At the rev-vdW-DF2 level, CdPbAsCl [P3m1] (at 3 GPa) shows a lattice parameter a of 3.468 Å, a lattice constant c of 19.21 Å, a density of 7.134 g/cm³, an average distance from each atom to its closest neighbor of 2.821 Å, a shortest Pb–X distance (X in the first shell) of 2.836 Å and a longest Pb–X distance (X = first-shell neighbor) of 3.468 Å.

At the PBE level, Hf3N2 [R3m] shows a lattice parameter a of 3.189 Å, a lattice constant c of 23.82 Å, a density of 13.38 g/cm³, an average distance from each atom to its closest neighbor of 2.253 Å, a shortest Hf–X distance (X in the first shell) of 2.237 Å and a longest Hf–X distance (X = first-shell neighbor) of 2.315 Å.

According to PBEsol, stannite GaZn2CuS4 (+1.5% uniaxial strain along [001], other dimensions held) (remark: doubtful) has a ⟨ε∞⟩ of 7.235 and a mean long-wavelength refractive index of 2.690.

At the PET-MAD-S 1.6 (machine-learned potential) level, B12PbSn [No. 123] shows a B0 of 159 GPa.

At the LDA level, GaN (+2.4% biaxial strain in the (10-10) plane) shows an energy relative to the unstrained structure of 16.05 meV atom⁻¹ and a mean in-plane normal stress in the tension-positive convention of 9.185 GPa.

According to GLLB-SC, a free-standing 2D crystal of PtSnS3Se (+3% uniaxial strain along a shortest lattice vector) has a calculated minimum direct band gap of 2.425 eV.

At the PBEsol level, B2CS [No. 160] shows a harmonic average of the effective mass of holes over crystal directions of 0.408 m_0.

According to GW (G0W0@PBE), SnGeSeTe [No. 31] has a calculated minimum direct band gap of 0.776 eV.

According to PBE, cubic SrTiO3 [Pm-3m] has a formation enthalpy of -3.12 eV atom⁻¹. As measured, SrTiO3 (Pm-3m) has a formation enthalpy of -398.9 kcal/mol.

At the MACE-MPA-0 (machine-learned potential) level, TiHfN2 [No. 187] (-1% biaxial strain in the (11-20) plane) shows a cell volume per atom of 10.5 A^3/atom.

At the r2SCAN level, HgAc4CdGe2 [No. 166] shows a density of 9.042 g/cm³, an average distance from each atom to its closest neighbor of 3.428 Å, a lattice parameter a of 5.620 Å, a lattice constant c of 27.52 Å and a Cd-site bond length averaged over the 14 nearest neighbours of 3.671 Å.

At the PBE level, MnBaSO2 [No. 123] shows a net magnetization of 0.00 Bohr magnetons per atom.

According to PBE, Cr2TiMoN4 [No. 10] (remark: doubtful: it includes the strain energy of another functional's geometry) has a formation enthalpy of -0.64 eV atom⁻¹.

According to PET-OMAD-S (machine-learned potential), In [I-43d] (-1% biaxial strain in the (001) plane) has an energy relative to the unstrained structure of 0.532 meV atom⁻¹ and a mean in-plane normal stress in the tension-positive convention of -0.438 GPa.

According to SevenNet-0 (machine-learned potential), Nb2CGe [R-3m] has a cell volume per atom of 14.7 A^3/atom.

According to rev-vdW-DF2, a sheet of GaS (on the lattice of GaSe) has an effective mass of electrons of 0.18 m_0.